Calculated properties

ωB97M-V/SMD//B3LYP-D4 predicts that the second transition state in the aqueous cleavage of the Si-B bond of SiH2(OH)-BH3⁻ (a cluster model of boron-doped silicon) by water (helped by NH3) (3 further explicit waters, etchant at 1 mol/L, direct path with no adduct; at this point: Si-O forms, Si-B breaks and 2 H transfers) has a Wiberg bond order (WBO) of the silicon–boron bond to the leaving group of 0.20, a partial charge on the central Si from IAO population analysis of 1.24 e, an IAO charge q(B) of the leaving atom of -0.35 e and a Wiberg bond index (WBI) for the incipient Si–O bond of 0.14.